DFT results

crystal & space group & case & method & density of states within about 0.4 eV of the Fermi energy [states/eV per atom] & spin polarization near EF [%] & net spin magnetic moment per cell [Bohr magnetons] & largest single-site spin moment (m_max) [Bohr magnetons] \\
\hline
cubic Fe₇Pt & Im3̄m & neutral Fe-site vacancy (next to 8 Fe), 32-atom cell & GGA-PBEsol & 0.840 & -16.16 & 72.06 & 2.772 \\